Calculated properties

HfZrTiN3 [P3m1], Sn substituting for Ti, under +3% of biaxial strain in the (0001) plane, 1 in 4; DFT (PBE) (remark: doubtful: it includes the strain energy of another functional's geometry); substitution energy E<sub>sub</sub>: 6.20 eV
CoAgAs4 [P21/c], (010) surface, 9.0 Å film; DFT (PBE); work function Φ: 4.57 eV
hexagonal ordered GaSe<sub>0.5</sub>S<sub>0.5</sub> [P-6m2]; PBE+D3(BJ); incompressibility: 33 GPa
hexagonal WNbS<sub>4</sub> [P-6m2], neutral niobium vacancy (VNb), 24 atoms/cell; PBE+D3(BJ); near-Fermi-level density of states (DOS, window half-width ≈ 0.4 eV): 0.279 states/eV per atom
monoclinic Mn<sub>2</sub>SrO<sub>4</sub> [C2/c], neutral oxygen vacancy (VO) (site 2 of 2), 28-atom cell, chemical potentials of the pure elements; DFT (r2SCAN) (remark: doubtful: it includes the strain energy of another functional's geometry); defect formation enthalpy ΔH<sub>f</sub>: 4.00 eV
trigonal ordered In<sub>0.5</sub>Ga<sub>0.5</sub>Se [P-3m1], two-dimensional (2D) nanosheet, thickness of 2 layers; DFT (LDA); energy of cleavage: 0.15 J m-2
orthorhombic ordered Ba<sub>0.5</sub>Ca<sub>0.5</sub>Si<sub>2</sub> [C222<sub>1</sub>]; DFT (PBEsol); mean atomic volume: 23.0 A^3/atom
monoclinic PtSnS<sub>4</sub> [P2/m], two-dimensional (2D) nanosheet, 1 monolayer; PET-MAD-S 1.6+D3(BJ) (machine-learned potential); enthalpy of formation: -0.48 eV/atom
HfZrN2 [P-1]; DFT (r2SCAN); near-Fermi-level density of states (DOS, window half-width ≈ 0.4 eV): 0.315 states/eV per atom
tetragonal FeSe [P4/nmm], two-dimensional (2D) nanosheet, thickness of 2 layers; DFT (LDA) (remark: doubtful); energy of cleavage: 0.39 J m-2
rhombohedral AlGaO<sub>3</sub> [R-3], (10-11) surface plane, slab thickness = 8.1 Å; DFT (PBEsol); mean nearest-neighbour (NN) spacing: 1.808 Å; separation of the film's two opposite outermost atomic planes: 7.891 Å; minimum distance between any two atoms: 1.738 Å
tetragonal Sn<sub>2</sub>KCl<sub>5</sub> [I4/mcm]; RPBE; theoretical largest spacing between adjacent energy levels near the Fermi level: 2.994 eV; theoretical energy of the lowest unoccupied state relative to the highest occupied state: 2.994 eV